Calculated properties

crystal	space group	system	theory	median free path (heat carriers) [nm]	median speed (heat carriers) [km/s]	median lifetime (heat carriers) [ps]
zircon-type ScVO4	I41/amd	at 300 K	DFT (r2SCAN)	3.2	3.0	1.1
tetragonal Ga4SnSb2Se	I-42m	calculated at 600 K	r²SCAN+rVV10	67	2.1	33